Simulation summary

Within RPBE-D3//r2SCAN+rVV10, BCl3 on hydroxylated α-Al2O3 (0001) with 5.1 on-top OH and 5.1 bridging OH groups per nm² (coverage 0.73 per nm², intact) (remark: not checked against measurements; at best metastable, as a reacted form is lower in r2SCAN+rVV10) is found to have a binding energy to the surface (negative if bound) of -1.07 eV.
a single Ge adatom on NH-covered TiN(111) (θ_NH = 1 ML, occupying the next N layer's sites) was studied in transition-state theory on r2SCAN+rVV10 (remark: this method missed its lab check on barriers; an idealized termination), where its adatom hop rate per path along the easy diffusion direction at 25 °C equals 120 s⁻¹, its adatom hop rate per path along the easy diffusion direction at 100 °C equals 16000 s⁻¹, its adatom hop rate per path along the easy diffusion direction at 250 °C equals 4.3e+06 s⁻¹ and its adatom hop rate per path along the easy diffusion direction at 400 °C equals 9.5e+07 s⁻¹.
aqueous Si-O bond cleavage of SiF3-OAl(OH)3⁻ (Al silicate cluster model) by HF (3 further explicit waters, etchant at 1 mol/L, associative path) was studied in ωB97M-V/SMD//B3LYP-D4 (remark: this method missed its lab check; includes the metal's uptake of water; the metal may hold too few waters; forms with a further bridge, which can be much lower, were left out), where its electronic energy of adduct INT3 minus the sum of the electronic energies of the isolated reactants equals -89.5 kJ/mol, its electronic energy of the fourth transition state (hydrogen transfer) relative to the isolated reactants equals -81.8 kJ/mol, its ΔE_elec of adduct IM4 relative to the isolated reactants equals -84.5 kJ/mol, its electronic energy of TS5 (Si–O bond cleavage) relative to the separated reactants equals -55.3 kJ/mol and its electronic energy of the post-reaction complex with respect to the separated reactants equals -70.9 kJ/mol.
gaseous MnCp(CO)(CNMe)⁺ (sextet, cation of: carbonyl(cyclopentadienyl)(methyl isocyanide)manganese) was studied in ωB97X-D3(BJ) (remark: a ground state's spin is unsure), where its net atomic charge of manganese in the Hirshfeld scheme equals 0.42 e, its sum of Hirshfeld atomic charges over the C5H5 ligand equals 0.03 e, its Hirshfeld (stockholder) charge of bound CO equals 0.19 e, its Hirshfeld charge on MeNC equals 0.36 e, its Hirshfeld Nα − Nβ for the Mn atom equals 4.53 and its Hirshfeld spin population ρs(Cp) equals 0.30.
Within r2SCAN+rVV10, a freestanding Hf0.5Zr0.5O2 membrane with (100) faces and 6 cation layers, derived from the polar oIII polymorph (Pca2_1) (polar axis c, Hf and Zr in alternate planes, 1×2 cell, bare, doped with 1 Ta for Hf and 1 N for O per 51 Å² cell, dopants in the outermost cation layer at the face with the lower vacuum level before doping) (remark: not checked against measurements; the doped film is only metastable) is found to have a minimum Ta–N distance of 1.91 Å and a mean bond-vector change far from the dopant atoms of 0.01 Å.
Within PBEsol ΔSCF on r2SCAN geometries, a Re_{W} center in 2H-WSe2 (P63/mmc, hexagonal) (2H polytype, at the measured lattice, charge -1, atom: W with 6 Se at 2.51 to 2.56 Å, 3.6 Å from the defect) (remark: such values missed their lab check, which had only other elements) is found to have a W 4f core-electron binding energy shift (ΔCEBE) relative to the pristine lattice of -0.56 eV.
The reaction AlMe3 → AlMe2* + Me* (dissociative adsorption) on bare β-Si3N4(0001) (1.50 nm² cell) was studied in HSE06-D3(BJ)//r2SCAN+rVV10, where its computed thin-slab band gap including surface states before the reaction equals 3.77 eV, its E_HOMO − E_vac of the slab before the reaction step equals -6.76 eV and its vacuum-aligned lowest empty level of the slab before the surface reaction equals -2.99 eV.
Within r²SCAN, an O atom (bonded to 3 In and 1 Zn; 3.21 Å from the defect) at interstitial H (charge -1; as a hydroxyl; nearest metals Zn at 2.6 Å, In at 2.9 Å, In at 2.9 Å, Ga at 3.0 Å and In at 3.1 Å) in amorphous indium gallium zinc oxide with an atomic ratio of In:Ga:Zn = 3:1:1 (remark: such values missed their lab check; a learned potential made the glass; it may ionize in a larger cell; metals trap two of the electrons, and in HSE06 such forms are almost never as stable as charge +1) is found to have an oxygen-17 quadrupolar coupling C_Q of 1.56 MHz and an asymmetry ηQ of the quadrupole coupling tensor of 0.37.
Pca2₁ Hf0.5Zr0.5O2 ((101) film at -3% biaxial strain, one quasi-random Hf16Zr16O64 cell, uniform polarization reversal with oxygen crossing the cation planes, through Pbcm) was studied in HSE06 on r2SCAN+rVV10 geometries, where its computed E_gap (at the transition state) equals 5.74 eV.
Within harmonic transition-state theory on optB88-vdW//rev-vdW-DF2, HfF4* + SiCl3* → HfF3* + SiCl3F* on Si-terminated HfSi(210), indexed in the b < c < a setting (remark: the same calculation in rev-vdW-DF2 missed its lab check on barriers; further bonds break past the saddle) is found to have a base-10 logarithm of the per-site forward rate constant in s⁻¹ at 200 °C and unit coverages of -10.2, a base-10 logarithm of the per-site forward rate constant in s⁻¹ at 300 °C and unit coverages of -5.9, a base-10 logarithm of the per-site forward rate constant in s⁻¹ at 400 °C and unit coverages of -2.9 and a log10 kb (s⁻¹ per site, unit coverages) at 300 °C of 13.1.
Within HSE06, a Re_{Al} center in monoclinic Al7InN8 (Cm, monoclinic) (an ordered alloy, on the 4b site with 4 N neighbours at a mean 1.90 Å, with the pure elements as reservoirs) (remark: a hybrid suits this metal reservoir poorly; not checked against measurements) is found to have a defect formation energy of the 0 charge state for EF at the valence band edge of 6.82 eV and a defect formation energy of the -1 charge state for EF at the valence band edge of 10.72 eV.
A F_{i} center in quartz (SiO2) (P3221, trigonal) (net spin 1 μB at charge 0 and 0 μB at charge -1) was studied in DD-r2SCAN (remark: such values missed their lab check), where its spectral width of the emission at T = 0 K (e⁻ capture, initial q = 0) equals 0.64 eV and its FWHM at 0 K of the luminescence from hole capture by a centre of charge -1 equals 0.59 eV.
A C atom (in C5H5; bonded to H and 2 C, and to W of the surface; C-C 1.47 to 1.48 Å, C-surface W 2.36 Å; one of 2 alike) of the adsorbed product of the step CoCp2 → Co(C5H5)* + C5H5* on bare W(110) (coverage 0.88 per nm²) was studied in PBEsol ΔSCF on r2SCAN+rVV10 geometries (remark: not checked against measurements; the product may have lower forms), where its EB(C 1s) + Φ(adsorbate-free surface) − EB(C 1s of C bonded to 4 H in gas-phase CH4) equals -1.57 eV.
Within r2SCAN ΔSCF, the nearest metal to an H on metal at an O vacancy holding one H (charge +1) in amorphous indium gallium zinc oxide with an atomic ratio of In:Ga:Zn = 5:1:3 (remark: not checked against measurements; a learned potential made the glass; without the cell's charged background, about 0.2 eV higher per unit of positive charge; some sites include a lasting rearrangement of the glass) is found to have a Zn 2p binding energy minus its mean value in the defect-free film (averaged over 6 Zn sites) of 0.55 eV, a min. ΔBE(Zn 2p) (6 Zn sites, vs. mean Zn BE of the defect-free film) of 0.38 eV and a Zn 2p core-level binding energy shift relative to the Zn average in the defect-free film (maximum over 6 sites where the atom is Zn) of 0.83 eV.
Within r²SCAN, an O atom (bonded to 1 In and 2 Zn; to 2 In and 2 Zn without the defect; 2.71 Å from the defect) at an O vacancy with one H 3.5 Å away (charge -1; as H on metal; the missing O was bonded to 3 In and 1 Zn; the metals nearest to the vacant site are In at 1.9 Å, In at 2.2 Å, In at 2.2 Å, In at 2.4 Å and Zn at 2.9 Å) in amorphous indium gallium zinc oxide with an atomic ratio of In:Ga:Zn = 4:2:3 (remark: not checked against measurements; a learned potential made the glass; it may ionize in a larger cell; metals trap two of the electrons, and in HSE06 such forms are almost never as stable as charge +1; without the cell's charged background, about 0.2 eV higher per unit of positive charge; with the core hole its sign may differ) is found to have an initial-state contribution to the O 1s binding energy shift from the average over O atoms in the defect-free film of -0.84 eV and an O 1s binding energy shift in the initial-state approximation, relative to the same atom without the defect of -0.31 eV.
vacancy-compensated Nd-doped Pca2₁ ZrO2, Nd on 6.25% of cation sites and vacancies on 1.56% of O sites ((111) film at -2% biaxial strain, one quasi-random Zr30Nd2O63 cell, uniform polarization reversal with the polar and spacer layers swapping roles) was studied in r²SCAN (remark: the same calculation in r2SCAN+rVV10 missed its lab check; real films switch at far lower fields), where its intrinsic coercive field for forward switching, from the steepest slope of the energy path equals 5.9 MV/cm and its intrinsic switching field from the maximum slope of the energy path, backward equals 2.8 MV/cm.